Computed values

| crystal | symmetry | case | method | remark | result |
|---|---|---|---|---|---|
| Ga6Te2SeS3 | - | nanosheet | HSE06@PBE | doubtful | EA 4.04 eV |
| Zn8S4Se3Te | Pm, no. 6 | - | PBE | - | average electron effective mass 0.12 m0 |